rhombohedral Bi2Se3(0001)/cubic PbSe(100) interface, lattice match 2 | r2SCAN+rVV10 | work of interfacial separation: 0.330 J/m^2 | shortest nearest-neighbor distance across the interface: 3.38 Å | interface dipole barrier: 0.479 eV
fcc Au(111)/rhombohedral Ba3Nb2O8(0001) interface | r2SCAN+rVV10 (remark: this method failed a lab check: work of separation) | work of interfacial separation: 0.446 J/m^2
Cr(110) on top of Li2O(111) | r2SCAN+rVV10 | film–substrate separation: 2.76 Å
Pb(111) on top of Ti2N(111) | r2SCAN+rVV10 | work of separation (WoS): 1.57 J/m^2 | work of adhesion (limited to the metal's work of cohesion): 0.931 J/m^2 | wetting angle θ: 0 deg | film–substrate separation: 2.44 Å
monoclinic ScTaO4(110)/cubic BaSnO3(110) interface | r2SCAN+rVV10 | work of interfacial separation: 1.68 J/m^2 | shortest nearest-neighbor distance across the interface: 1.92 Å | interface dipole barrier: 0.0663 eV
monolayer GeSe on Ru(0001) | r2SCAN+rVV10 with HSE06 band edges (remark: the sheet didn't stay whole; this method failed a lab check: a barrier's change between two contacts, against spectra) | electron barrier height: 0.877 eV | hole barrier height: 0.993 eV
ZnSeTe (Te fraction 0.3125)/MgS heterojunction on ZnSe(001) | HSE06 with spin–orbit coupling | barrier height for electrons going from the first layer to the second layer: 0.465 eV | barrier height for holes going from the first layer to the second layer: 2.24 eV | theoretical Eg(first layer): 1.83 eV | theoretical Eg(second layer): 4.54 eV
BaPdO3 (space group Pm-3m) | r²SCAN | formation energy per atom: -1.49 eV/atom
fcc Pd(100)/orthorhombic Zn2SnO4(001) [spinel (100)] interface | r2SCAN+rVV10 | shortest nearest-neighbor distance across the interface: 2.16 Å
tetragonal CuGaSe2(110)/tetragonal BaTiO3(110) heterostructure | r2SCAN+rVV10 with HSE06 band edges | barrier height for holes going from the film to the substrate: 2.85 eV | barrier height for electrons going from the substrate to the film: 0.928 eV
orthorhombic PtGe2(110)/orthorhombic AlInN2(100) [wurtzite (11-20)] interface | r2SCAN+rVV10 (remark: this method failed a lab check: work of separation) | work of interfacial separation: 2.05 J/m^2
orthorhombic TiSi(110)/C49 ZrSi2(001) interface | r2SCAN+rVV10 | work of interfacial separation: 2.24 J/m^2 | shortest nearest-neighbor distance across the interface: 2.34 Å | work function difference (film minus the substrate): -0.319 eV
monoclinic Ni3Sn4(001)/Heusler Co2MnGe(100) interface | r2SCAN+rVV10 | work of interfacial separation: 3.87 J/m^2 | shortest nearest-neighbor distance across the interface: 2.45 Å | work function difference (film minus the substrate): 0.134 eV
F-43m YNiSb(100) on F-43m SiC(100), fit 2 | r2SCAN+rVV10 | shortest nearest-neighbor distance across the interface: 1.99 Å | interface dipole barrier: -2.79 eV
rhombohedral RbIO3(11-20)/tetragonal AlGaAs2(112) [zincblende (110)] interface | r2SCAN+rVV10 | work of interfacial separation: 0.598 J/m^2 | shortest nearest-neighbor distance across the interface: 1.84 Å | interface dipole barrier: -1.81 eV
Fm-3m Al(100) on I4/mmm Rb2HgO2(110), fit 3 | r2SCAN+rVV10 (remark: this method failed a lab check: work of separation) | work of interfacial separation: 1.45 J/m^2
R-3m PtCoO2(0001) on C2/c SrSiO3(10-1) | r2SCAN+rVV10 (remark: this method failed a lab check: work of separation) | work of interfacial separation: 1.26 J/m^2
Cmc21 Cs2S3(110) on F-43m GaAs(111)A, fit 3 | r2SCAN+rVV10 | work of interfacial separation: 0.450 J/m^2 | shortest nearest-neighbor distance across the interface: 2.41 Å | interface dipole barrier: -1.49 eV
cubic Mo3Si(100)/rhombohedral MgCN2(01-12) interface | r2SCAN+rVV10 | shortest nearest-neighbor distance across the interface: 2.31 Å | interface dipole barrier: 1.65 eV
cubic RuAl(100)/cubic Ca(100) interface | r2SCAN+rVV10 | work of interfacial separation: 2.79 J/m^2 | shortest nearest-neighbor distance across the interface: 2.69 Å | work function difference (film minus the substrate): 1.49 eV
Pm-3m TmTl(100) on Pmna PdP2O6(210) | r2SCAN+rVV10 | shortest nearest-neighbor distance across the interface: 2.15 Å | interface dipole barrier: -2.20 eV
La3Ga2Al9 (space group Immm) | r²SCAN | crystallographic density Dx: 4.52 g cm⁻³ | energy relative to competing phases: 48 meV/atom | E_coh: 3.98 eV/atom | total density of states (TDOS) at EF: 0.27 per eV per atom
hexagonal Hf(0001)/orthorhombic BiInO3(100) interface | r2SCAN+rVV10 (remark: this method failed a lab check: work of separation) | work of interfacial separation: 4.62 J/m^2
Pm-3m LuMg(100) on Fm-3m BaO(100) | r2SCAN+rVV10 (remark: this method failed a lab check: work of separation) | work of interfacial separation: 1.36 J/m^2